## NiB [#194], +3% biaxial strain in (0001), no Poisson relaxation
PBEsol results
lowest optical phonon frequency at Γ (imaginary shown as negative): 183.4 cm-1

## Fe2CoPt2Ni3 [#25]
PBE results
theoretical band-gap energy: 0.00 eV

## Mg3Sb2 [P-3m1]
PBEsol+D3(BJ) results
heat of formation: -0.37 eV atom⁻¹
expt.: formation enthalpy = -71.74 kcal/mol (α, 298 K)

## SnC [#186]
LAK results
remark: doubtful: it includes the strain energy of another functional's geometry
heat of formation: 0.73 eV atom⁻¹

## Mg5Zn3O8 [#160], -0.75% equibiaxial strain in (0001)
PBEsol results
volume: 9.4 Å³/atom

## 4H-SiC [P63mc], -0.75% biaxial strain in the (0001) plane
PBE results
unit-cell edge length a: 3.071 angstrom
cell length c: 10.14 angstrom
density: 3.215 g/cm³
nearest-neighbor distance averaged over all atoms: 1.884 angstrom
shortest bond length from C to its first coordination sphere: 1.883 angstrom
maximum distance from C to its first-shell neighbors: 1.903 angstrom
expt.: unstrained SiC (4H, P63mc): a = 3.08 Å (may contain about 1 at% Al, X-ray diffraction), density = 3.21 g/cm³

## Sn4Ge9Si3 [#8], -3% biaxial strain in (100), no Poisson relaxation
GFN1-xTB (tight binding) results
strain energy per atom: 23.76 meV atom⁻¹
average in-plane normal stress (+ tensile, − compressive): -5.248 GPa

## Ge3Sn [#187]
PBEsol results
heat of formation: 0.05 eV atom⁻¹

## TiWIr3Ni3 [Pmm2]
rSCAN results
remark: doubtful: it includes the strain energy of another functional's geometry
heat of formation: -0.39 eV atom⁻¹

## CsCl-type MnPd, +0.5% equibiaxial strain in (001)
SCAN results
total magnetic moment per atom: 0.00 Bohr magnetons per atom

## 2H-AuAlO2
PBEsol+D3 results
lowest optical phonon frequency at Γ (imaginary shown as negative): 36.78 cm-1

## CdZn5O6 [P3m1], +1% biaxial strain in the (0001) plane
PBE results
out-of-plane strain normal to (0001): -0.885 %

## MgZn4O5 [#12]
PBEsol results
bulk modulus B: 180 GPa

## baddeleyite (ZrO2), at 12 GPa
PBEsol results
maximum distance from O to its first-shell neighbors: 2.196 angstrom
volume change: -7.682 %

## Be3SbBi [#25]
PET-OMat-S (machine-learned potential) results
volume: 20.0 Å³/atom

## Ge7Si [P3m1], -2.25% uniaxial strain along [11-20], other dimensions held
PET-OMAD-S (machine-learned potential) results
remark: without LO-TO splitting
highest Γ-point phonon frequency: 392 cm-1

## CaCO3 [#62], +1.6% equibiaxial strain in (001)
PBE+D3 results
remark: doubtful
hole eff. mass (directional harmonic avg.): 2.671 m_e

## Pt2CuAl5 [Pm], -1.5% biaxial strain in the (010) plane
PBE results
near-Fermi-level density of states (DOS, window half-width ≈ 0.2 eV): 0.287 states/eV per atom

## Sr2SnNbO6 [#123]
SevenNet-0 (machine-learned potential) results
remark: without LO-TO splitting
highest Γ-point phonon frequency: 617 cm-1

## Cs2TlFeF6 [#225], shear strain of +3.38% between the [110] and [001] directions
LDA results
total magnetic moment per atom: 0.50 Bohr magnetons per atom

## In2Al2As2SbP [P1], P1 order with 67% unlike pairs
PBEsol results
remark: doubtful: it includes the strain energy of another functional's geometry
heat of formation: -0.25 eV atom⁻¹

## hcp Sr
PBEsol results
bulk resistivity × MFP, c direction: 20.44 10⁻¹⁶ Ω m²

## ScGeSbTe4 [#119]
PBE results
heat of formation: -0.40 eV atom⁻¹

## B2 LiHg
PW91 results
theoretical band-gap energy: 0.00 eV